DFT results

## a-Ta2O5-ZrO2-HfO2 (33.3 mol% Ta2O5 and 22.7 mol% HfO2, balance ZrO2)
r2SCAN+rVV10 results
remark: a learned potential made the glass
dens.: 7.418 g/cm³
tensile modulus: 107 GPa
mean cation coordination number: 6.08
mean bond length ⟨d⟩: 2.053 Å
formation energy relative to the pure elements: -3.33 eV/atom

## amorphous Hf84Zn16 oxide
r2SCAN+rVV10 results
remark: a learned potential made the glass
dens.: 9.167 g/cm³
tensile modulus: 148 GPa
mean cation coordination number: 6.12
mean bond length ⟨d⟩: 2.096 Å
formation energy relative to the pure elements: -3.48 eV/atom

## amorphous Ti53Nb47 oxide
r2SCAN+rVV10 results
remark: a learned potential made the glass
dens.: 4.248 g/cm³
tensile modulus: 94.0 GPa
mean cation coordination number: 5.69
mean bond length ⟨d⟩: 1.956 Å
formation energy relative to the pure elements: -3.06 eV/atom

## Fe77B13Nb10 metallic glass
DFT (r2SCAN) results
remark: a learned potential made the glass
dens.: 7.630 g/cm³
average atomic coordination: 12.2
mean bond length ⟨d⟩: 2.557 Å
formation energy relative to the pure elements: 0.0677 eV/atom

## a-Al2O3-ZrO2-HfO2 (26 mol% ZrO2 and 11.4 mol% HfO2, balance Al2O3)
r2SCAN+rVV10 results
remark: a learned potential made the glass
dens.: 4.245 g/cm³
tensile modulus: 160 GPa
mean cation coordination number: 5.10
mean bond length ⟨d⟩: 1.904 Å
formation energy relative to the pure elements: -3.34 eV/atom

## a-Hf0.5Y0.5O0.77N0.65
r2SCAN+rVV10 results
remark: a learned potential made the glass
dens.: 7.444 g/cm³
tensile modulus: 130 GPa
mean cation coordination number: 5.71
mean bond length ⟨d⟩: 2.227 Å
formation energy relative to the pure elements: -2.81 eV/atom

## Fe73B12Cr9Al6 metallic glass
DFT (r2SCAN) results
remark: a learned potential made the glass
dens.: 7.043 g/cm³
average atomic coordination: 12.4
mean bond length ⟨d⟩: 2.538 Å
formation energy relative to the pure elements: 0.0877 eV/atom

## a-Se38Sb33Ge29
r2SCAN+rVV10 results
remark: a learned potential made the glass
dens.: 5.299 g/cm³
tensile modulus: 32.0 GPa
average atomic coordination: 2.97
mean bond length ⟨d⟩: 2.612 Å
formation energy relative to the pure elements: -0.0524 eV/atom

## a-ZnO-In2O3-Ga2O3-SnO2 (15.6 mol% SnO2, 10.2 mol% In2O3 and 9.6 mol% Ga2O3, balance ZnO)
r2SCAN+rVV10 results
remark: a learned potential made the glass
dens.: 6.013 g/cm³
tensile modulus: 112 GPa
mean cation coordination number: 4.73
mean bond length ⟨d⟩: 2.020 Å
formation energy relative to the pure elements: -1.73 eV/atom

## amorphous Si35Ge26S39
r2SCAN+rVV10 results
remark: a learned potential made the glass
dens.: 2.867 g/cm³
tensile modulus: 47.6 GPa
average atomic coordination: 3.21
mean bond length ⟨d⟩: 2.302 Å
formation energy relative to the pure elements: -0.213 eV/atom

## a-B0.53Si0.29La0.18O1.12N0.35
r2SCAN+rVV10 results
remark: a learned potential made the glass
dens.: 3.379 g/cm³
tensile modulus: 79.6 GPa
mean cation coordination number: 4.12
mean bond length ⟨d⟩: 1.846 Å
formation energy relative to the pure elements: -2.45 eV/atom

## a-Si0.58Ca0.28Zr0.14O1.55N0.12
r2SCAN+rVV10 results
remark: a learned potential made the glass
dens.: 3.115 g/cm³
tensile modulus: 80.9 GPa
mean cation coordination number: 4.90
mean bond length ⟨d⟩: 1.995 Å
formation energy relative to the pure elements: -3.05 eV/atom

## a-SnO2-ZnO-WO3-Al2O3 (23.1 mol% ZnO, 22 mol% WO3 and 9.9 mol% Al2O3, balance SnO2)
r2SCAN+rVV10 results
remark: a learned potential made the glass
dens.: 6.040 g/cm³
tensile modulus: 103 GPa
mean cation coordination number: 5.24
mean bond length ⟨d⟩: 1.966 Å
formation energy relative to the pure elements: -2.08 eV/atom

## a-Ta2O5-PbO-HfO2 (33.3 mol% Ta2O5 and 25.3 mol% HfO2, balance PbO)
r2SCAN+rVV10 results
remark: a learned potential made the glass
dens.: 8.230 g/cm³
tensile modulus: 69.1 GPa
mean cation coordination number: 5.72
mean bond length ⟨d⟩: 2.153 Å
formation energy relative to the pure elements: -2.83 eV/atom

## a-Ta2O5-SiO2 (27.6 mol% SiO2, balance Ta2O5)
r2SCAN+rVV10 results
remark: a learned potential made the glass
dens.: 6.430 g/cm³
tensile modulus: 79.1 GPa
mean cation coordination number: 5.20
mean bond length ⟨d⟩: 1.900 Å
formation energy relative to the pure elements: -3.00 eV/atom

## a-SiO2-ZnO (32 mol% ZnO, balance SiO2)
r2SCAN+rVV10 results
remark: a learned potential made the glass
dens.: 2.963 g/cm³
tensile modulus: 62.0 GPa
mean cation coordination number: 3.96
mean bond length ⟨d⟩: 1.730 Å
formation energy relative to the pure elements: -2.61 eV/atom

## amorphous Y76Zr17Si7 oxide
r2SCAN+rVV10 results
remark: a learned potential made the glass
dens.: 5.101 g/cm³
tensile modulus: 125 GPa
mean cation coordination number: 6.21
mean bond length ⟨d⟩: 2.240 Å
formation energy relative to the pure elements: -3.76 eV/atom

## amorphous Al78Y22 oxide
r2SCAN+rVV10 results
remark: a learned potential made the glass
dens.: 3.611 g/cm³
tensile modulus: 129 GPa
mean cation coordination number: 4.88
mean bond length ⟨d⟩: 1.941 Å
formation energy relative to the pure elements: -3.36 eV/atom

## a-Al0.64Y0.36O1.5
r2SCAN+rVV10 results
remark: a learned potential made the glass
dens.: 3.961 g/cm³
tensile modulus: 122 GPa
mean cation coordination number: 5.13
mean bond length ⟨d⟩: 2.026 Å
formation energy relative to the pure elements: -3.46 eV/atom

## amorphous MgO-doped HfO2 (22 mol% MgO)
r2SCAN+rVV10 results
remark: a learned potential made the glass
dens.: 8.588 g/cm³
tensile modulus: 156 GPa
mean cation coordination number: 6.14
mean bond length ⟨d⟩: 2.095 Å
formation energy relative to the pure elements: -3.61 eV/atom

## Ni0.5Y0.5 metallic glass
DFT (r2SCAN) results
remark: a learned potential made the glass
dens.: 6.034 g/cm³
average atomic coordination: 11.7
mean bond length ⟨d⟩: 3.042 Å
formation energy relative to the pure elements: -0.279 eV/atom

## amorphous Al2O3-doped ZrO2 (19.8 mol% Al2O3)
r2SCAN+rVV10 results
remark: a learned potential made the glass
dens.: 4.855 g/cm³
tensile modulus: 139 GPa
mean cation coordination number: 5.89
mean bond length ⟨d⟩: 2.050 Å
formation energy relative to the pure elements: -3.51 eV/atom

## a-HfO2-ZrO2-Al2O3 (32 mol% ZrO2 and 10.5 mol% Al2O3, balance HfO2)
r2SCAN+rVV10 results
remark: a learned potential made the glass
dens.: 7.290 g/cm³
tensile modulus: 138 GPa
mean cation coordination number: 6.04
mean bond length ⟨d⟩: 2.066 Å
formation energy relative to the pure elements: -3.61 eV/atom

## a-Si0.64Mg0.36O0.82N0.55
a learned potential results
dens.: 2.763 g/cm³
atomic number density ρ0: 82.89 atoms/nm³
mean cation coordination number: 4.265